Calculated properties

When unstrained C (graphite, P63/mmc) is measured, the C11 is 1060 GPa (298 K, highly ordered pyrolytic graphite, in air), the C12 is 180 GPa (300 K), the C13 is 15 GPa (298 K, highly ordered pyrolytic graphite, in air), the C33 is 36.6 GPa (X-ray c-axis compression) and the C44 is 4.5 GPa (single crystal, 293 K). We ran rev-vdW-DF2 on graphite (C) (space group P6_3/mmc) (-1% biaxial strain in the (0001) plane) and found that its elastic stiffness c11 is 1143 GPa, its elastic stiffness c12 is 226.1 GPa, its elastic stiffness c13 is 2.12 GPa, its elastic stiffness c33 is 44.07 GPa, its elastic stiffness c44 is -0.93 GPa and its strain energy is 7.574 meV atom⁻¹.

When Au2AgSn (space group P-6m2) is calculated with MACE-MPA-0 (machine-learned potential), the elastic stiffness c11 is 66.17 GPa, the elastic stiffness c12 is 76.68 GPa, the elastic stiffness c13 is 61.66 GPa, the elastic stiffness c33 is 117.9 GPa and the elastic stiffness c44 is 20.16 GPa.

We ran PET-OMAD-S (machine-learned potential) on RhO2 (space group P42/mnm) and found that its elastic stiffness c11 is 263.2 GPa, its elastic stiffness c12 is 267.3 GPa, its elastic stiffness c13 is 186.6 GPa, its elastic stiffness c33 is 535.9 GPa and its elastic stiffness c44 is 118.2 GPa.

When RhPtCu2 (space group P4/mmm) is calculated with DFT-PBEsol (remark: doubtful: the cell is unstable against strain in DFT), the elastic stiffness c11 is 213.8 GPa, the elastic stiffness c12 is 236.7 GPa, the elastic stiffness c13 is 210.9 GPa, the elastic stiffness c33 is 254.3 GPa and the elastic stiffness c44 is 121.6 GPa.